Computed values

| Crystal | Space group | Case | Functional | Conduction band minimum below the vacuum level [eV] |
|---|---|---|---|---|
| Ca<sub>2</sub>SiF<sub>8</sub>(001) | C2/m | Ca-terminated, with 3 F beneath, from the bulk band edges | HSE06 | -0.92 |
| C2H6K3O8P | P-1 | (010) surface, ending in O over K, from the bulk band edges | HSE06 | 0.56 |
| HfS3 | P21/m | (001) surface, ending in 2 S over Hf, from the bulk band edges | r2SCAN+rVV10 | 4.80 |
| Pb<sub>3</sub>P<sub>2</sub>S<sub>8</sub>(110) | P2<sub>1</sub>3 | terminated by half a plane of Pb<sub>2</sub>S<sub>4</sub>, with S beneath, from the bulk band edges | HSE06 | 3.39 |